Computed values

Compound; Space group; Theory; Remark; Highest spin moment of any atom [μ_B]
Cr₂GeO₄F₂; Pnma, no. 62; GGA-PBEsol; not the ground state; 2.329
Lu2NiB2; P4/mbm; GGA-PBE; -; 0.000